Calculated properties

DFT-LDA predicts that V_Sn[0] in SnGe2SeTe2 in P3m1 (24-atom supercell, elemental reference states) (remark: doubtful) has a ΔEf of 1.1 eV.
PET-OMat-S (machine-learned potential) gives IrPt3GeSi3 in Pm a formation energy per atom of -0.6 eV/atom.
PBE0@PBE predicts that the (110) chalcopyrite AgGaSe2 surface (4.2 Å thick) has an ionisation energy of 7.1 eV.
DFT-LDA predicts that alpha-TiCl3 has a density of states within about 0.2 eV of the Fermi energy of 0.658 states/eV per atom, a spin polarisation in the vicinity of the Fermi level of 99.51 % and a maximum local spin moment of 1.014 μB.